{"formula": "Hf4Fe4Ir2Rh2Al3In", "sg": "Fmm2", "xc": "HSE", "calculated band gap Eg [eV]": 0.93}
{"formula": "MgPSe3", "case": "bismuth-on-selenium substitution in a sheet, 1 out of 24", "xc": "rev-vdW-DF2", "total spin magnetic moment of the cell [Bohr magnetons]": 1, "largest local magnetic moment (spin contribution) [Bohr magnetons]": 0.428}
{"formula": "AsO16P2SbSc4", "sg": "No. 71", "xc": "SevenNet-0 (machine-learned potential)", "transverse sound velocity vt of the polycrystalline aggregate [km s⁻¹]": 4.630, "Debye temperature ΘD from the average sound velocity [K]": 699.0}
{"formula": "MgCd3Hg2Te6", "sg": "C2", "case": "In substituting for Hg (site 2 of 2), 1 in 6", "xc": "r²SCAN", "unit-cell edge length a [Å]": 6.558, "cell length b [Å]": 19.71, "c [Å]": 6.573, "avg. dopant–NN distance (4 neighbors) [Å]": 2.883, "volume change per atom [%]": 0.926}
{"formula": "CuInS2 (010) surface", "sg": "No. 62", "case": "thickness t = 9.5 Å", "xc": "GGA-PBEsol", "E_surf [J m⁻²]": 0.49}
{"formula": "TaRh7", "sg": "Fm-3m", "case": "Ir substituting for Rh (next to 12 Rh), 1 in 28", "xc": "r²SCAN", "unit-cell edge length a [Å]": 7.671, "avg. dopant–NN distance (12 neighbors) [Å]": 2.702, "volume change per atom [%]": 0.064}
{"formula": "TiAu4", "sg": "C2/m", "case": "Ni substituting for Ti, 1 in 6", "xc": "r²SCAN", "energy of substitution [eV]": 1.94}
{"formula": "NbSi4Ti2V", "sg": "No. 47", "case": "lead-on-titanium substitution (next to 4 Nb and 8 Si), Pb doping level: 25%", "xc": "DFT-LDA", "mean density of states in a window of roughly ±0.4 eV centred on EF [states/eV per atom]": 0.611}
{"formula": "MoS4V", "sg": "No. 12", "xc": "r²SCAN+D3(BJ)", "calculated band gap Eg [eV]": 0.00}
{"formula": "ordered HfS1.5Te0.5", "sg": "No. 12", "case": "nanosheet, number of layers: 4", "xc": "HISS+SOC", "remark": "doubtful: this k-mesh is coarse for a metal", "ionization energy [eV]": 5.54}
{"formula": "HfZr2 (001) surface", "sg": "No. 63", "case": "thickness t = 12.7 Å", "xc": "r²SCAN", "mean density of states in a window of roughly ±0.2 eV centred on EF [states/eV per atom]": 1.155}
{"formula": "CeCoGe (100) surface", "sg": "No. 129", "case": "thickness t = 4.1 Å", "xc": "GGA-PBEsol", "remark": "doubtful", "⟨dNN⟩ [Å]": 2.176, "minimum distance between any two atoms [Å]": 2.092}
{"formula": "AuGa2InLa (100) surface", "sg": "No. 44", "case": "thickness t = 4.3 Å", "xc": "GGA-PBEsol", "mean density of states in a window of roughly ±0.2 eV centred on EF [states/eV per atom]": 0.509}
{"formula": "Hf4MgN5", "sg": "No. 87", "xc": "HSE", "mean density of states in a window of roughly ±0.2 eV centred on EF [states/eV per atom]": 0.175}
{"formula": "As2BaCrCu", "sg": "No. 119", "case": "neutral chromium-on-copper antisite defect, pure-element reservoirs, 25-atom supercell", "xc": "PET-OMat-S (machine-learned potential)", "formation enthalpy [eV]": 0.48}
{"formula": "CuMo6Pt", "sg": "No. 200", "xc": "GAM", "remark": "doubtful", "mean density of states in a window of roughly ±0.4 eV centred on EF [states/eV per atom]": 1.007}